Calculated properties

diamond-cubic germanium, substitutional O (O_Ge), 1×10²⁰ defects per cm³, -1 charge state, spin 1/2, O relaxed to an interstitial-like position next to its vacated site, excluding scattering by free carriers
functional: HSE06 (partly with r2SCAN force constants) + T-matrix and Boltzmann transport
remark: the same calculation in r2SCAN missed its lab check on dopants that give free carriers; leaves out scattering by the defect's spin or reorientation; from a small supercell, whose images affect the defect strongly; rough, as an atom is too loosely held to be harmonic
κ_lat at 300 K with boundary scattering (L = 20 nm): 5.75 W/m·K
κ_lat at 300 K with boundary scattering (L = 100 nm): 9.36 W/m·K
κ_lat at 300 K with boundary scattering (L = 1000 nm): 13.8 W/m·K

non-crystalline SiO₂ with 4.1 surface OH groups per square nanometer, reaction CoCp(CO)2 → Co(C5H5)(CO)* + CO (CoCp(CO)2 = dicarbonyl(cyclopentadienyl)cobalt), in-plane cell area 1.45 nm²
functional: ωB97M-V//r2SCAN+rVV10
remark: r2SCAN+rVV10 missed its lab check on barriers; one patch of a glass that a learned potential made; the slab has a lower form
transition-state energy relative to the adsorbed state: 1.93 eV
ΔE‡ relative to the separated reactants: 0.93 eV

bare Cu(111) versus amorphous HfO2 with 6.7 OH per nm², initial uptake of methoxo(methyl)bis(methylcyclopentadienyl)hafnium after the inhibitor bis(dimethylamino)dimethylsilane (100 Pa; a full layer wherever it stays), precursor at 10 Pa
functional: transition-state theory on r2SCAN+rVV10 (no better than guessing on published processes)
remark: this method missed its lab check on sticking probabilities; first steps on ideal surfaces, not a film's selectivity; one patch of a glass that a learned potential made; the limits are for a further step that takes 1 s or no time; this approach missed its lab check on selectivity; uptake on Cu(111) may be too high; uptake on HfO2 is rough
lower estimate of log10 of the relative uptake rate, Cu(111) vs. HfO₂, at T = 150 °C: 18.2
lower estimate of log10 of the relative uptake rate, Cu(111) vs. HfO₂, at T = 250 °C: 14.5
lower estimate of log10 of the relative uptake rate, Cu(111) vs. HfO₂, at T = 350 °C: 12.3
log10(uptake rate on Cu(111) / uptake rate on HfO₂) at 150 °C, upper limit: 26.1
log10(uptake rate on Cu(111) / uptake rate on HfO₂) at 250 °C, upper limit: 22.0
log10(uptake rate on Cu(111) / uptake rate on HfO₂) at 350 °C, upper limit: 18.7

rutile tin dioxide, interstitial Cu atom (Cuᵢ)
functional: r2SCAN with HSE06 band edges
remark: a lower state may be missing; less sure for a partly filled d or f shell; the host's gap may be too narrow
trap level Et − Ev (2+/+): 2.21 eV
trap depth Ec − Et (2+/+): 0.64 eV

GaAl₇N₈ [Cm, No. 8], C substitutional on N (C_N), chemically ordered alloy, host site 2a with 3 Al/1 Ga coordination, d_avg = 1.91 Å
functional: r2SCAN with HSE06 band edges
remark: a charge may not be stable; may be too deep; the host's gap may be too narrow; this method missed its lab check
trap level Et − Ev (2+/+): 0.07 eV
trap depth Ec − Et (2+/+): 5.16 eV

nonpolar o-phase (Pbcn) ZrO₂ (100) film with 6 layers of metal ions and vacuum on both sides, indices in the a, b, c = 5.0, 5.6, 5.2 Å setting, adsorbate-free
functional: r2SCAN+rVV10
remark: not checked against measurements; the Pbcn crystal isn't quite a minimum; it may have no barrier to the lower form; only metastable
longitudinal surface stress along the 5.18 Å edge of the surface cell (negative if compressive): 4.17 N/m
surface stress σs perpendicular to the 5.18 Å cell vector (negative if compressive): 10.48 N/m
magnitude of the surface shear stress along the 5.18 Å cell edge: 1.00 N/m

β-silicon nitride [P6₃/m, No. 176], Rh substitutional on Si (Rh_Si), total spin moment of 1 μB in the 0 charge state and 2 μB in the -1 charge state
functional: HSE06 hybrid DFT
remark: such energies were too low in their lab check
classical (Franck-Condon) emission energy for radiative electron capture at charge 0: 2.90 eV
vertical defect-to-conduction-band transition energy, initial charge -1: 4.34 eV
Eem for hole capture at q = -1 (vertical, if radiative): 1.43 eV
E_abs for hole photoemission to the valence band from q = 0 (vertical): 2.86 eV

clean NiAl(110) surface, reaction [C6H6N]* + HfCl4 → Cl* + [C6H6N]HfCl3 at a full inhibitor layer of aniline (bound by aniline → C6H6N* + ½ H2; 4.3 per nm²), less one molecule per cell,, A = 0.92 nm², P = 10 Pa
functional: transition-state theory on r2SCAN+rVV10
remark: not checked against measurements; from a constrained structure, not a true saddle; with estimated vibrations
Arrhenius activation energy of the surface reaction starting from the adsorbed state at 250 °C: 0.53 eV
lg(A/s⁻¹) for the forward reaction of the adsorbed reactant, T = 250 °C: 13.1
log10 k_fwd (k_fwd in s⁻¹, adsorbed reactant) at 250 °C: 8.0
decadic logarithm of the reverse reaction rate constant, k in s⁻¹, at 250 °C: 6.6
log10 of the reactive sticking coefficient at 250 °C: -3.3

(2×1) Si(100) with one fluorine atom chemisorbed on each atom of the surface dimers, etch step (*Si)2(*SiF)SiF + NH3(g) → (*Si)2(*SiF)Si(NH2) + HF(g) (NH3 replacing F), A_cell = 1.18 nm²
functional: transition-state theory on HSE06-D3(BJ)//r2SCAN+rVV10
remark: r2SCAN+rVV10 missed its lab check on barriers; the products lie above the transition state
log₁₀ of the barrier-crossing rate (s⁻¹ per free site) from the gas phase at 25 °C and 1 Torr: -1.7
log₁₀ of the barrier-crossing rate (s⁻¹ per free site) from the gas phase at 250 °C and 1 Torr: 0.0
log₁₀ of the barrier-crossing rate (s⁻¹ per free site) from the gas phase at 600 °C and 1 Torr: 1.0
log10 of the rate constant in s⁻¹ for passage from the adsorbed state through the TS at 25 °C: 0.3
log10 of the rate constant in s⁻¹ for passage from the adsorbed state through the TS at 250 °C: 5.2
log10 of the rate constant in s⁻¹ for passage from the adsorbed state through the TS at 600 °C: 7.8

rutile-structured TiO₂ with 2 gadolinium substituted for titanium and 1 missing oxygen atom per 16 formula units, most stable configuration found, fully relaxed cell, P1 symmetry, parent rutile axes a ≤ b, monodomain response at 0 K and fixed strain
functional: DFT (PBEsol)
remark: the same calculation in r2SCAN+rVV10 missed its lab check; the rutile cell is partly reconstructed; the rutile cell can't hold a distortion that may lower it; the cell is polar, so this may be a frozen ferroelectric's response; undoped rutile TiO2 comes out much too soft
isotropic average of the static dielectric tensor: 81.5
static relative permittivity along the a axis: 70.2
static dielectric tensor component εbb: 58.8
c-axis static dielectric constant: 116

monoclinic HfO2 [P21/c], Co on Hf's site
functional: HSE06 hybrid DFT
shortest Co–O separation, defect charge -2: 2.05 Å
off-center displacement of Co (charge state -2): 0.07 Å

w-GaN:Er with Er at 50% of cation sites, unstressed single-domain crystal, disorder represented by a single Ga₂₄Er₂₄N₄₈ quasirandom cell
functional: HSE06 hybrid DFT
remark: not checked against measurements
elastic stiffness constant C11: 203 GPa
elastic stiffness constant C12: 120 GPa
elastic stiffness constant C13: 114 GPa
elastic stiffness constant C33: 165 GPa
elastic stiffness constant C44: 70 GPa

dissociative electron ionisation of an isolated NiI(NH₂) molecule into NiI⁺, neutral NH₂ and 2 outgoing electrons
functional: PBE0-D3(BJ)//ωB97X-D3(BJ)
remark: not checked against measurements; a ground state's spin is unsure
Eth (thermochemical, 0 K): 11.34 eV

gas-phase dissociative ionization e⁻ + Cu(acac)(NH3) → Cu(NH3)⁺ + acac + 2 e⁻, acac: acetylacetonato
functional: B2GP-PLYP-D3(BJ)//ωB97X-D3(BJ)
remark: not checked against measurements
Eth (thermochemical, 0 K): 10.00 eV

aqueous Si(NH₂)₃-N(CH₃)SiH₃ + OH⁻ reaction (Si–N cleavage, SiCN cluster model), associative pathway, 3 additional explicit waters, etchant concentration 1 mol/L
functional: r2SCAN-D4/SMD//B3LYP-D4
remark: this method missed its lab check
Gibbs free energy of association of the separated reactants into the reactant complex at 25 °C: 24.0 kJ/mol
relative Gibbs energy of TS1 (Si-O formation, 25 °C, separated reactants taken as zero): 61.3 kJ/mol
free energy of intermediate 1 (adduct) at 25 °C with respect to the separated reactants: 37.2 kJ/mol
Gibbs free energy of the second transition state (H transfer) relative to the separated reactants at 25 °C: 35.5 kJ/mol
free energy of intermediate 2 (an adduct) with respect to the isolated reactants at 25 °C: 4.2 kJ/mol
G_rel of the 3rd intermediate (adduct, T = 25 °C, zero at isolated reactants): 48.7 kJ/mol

cubic aluminum arsenide, P substitutional on As (P_As), charge state q = 0
functional: r2SCAN meta-GGA
off-centre shift of phosphorus relative to the lattice site: 0.00 Å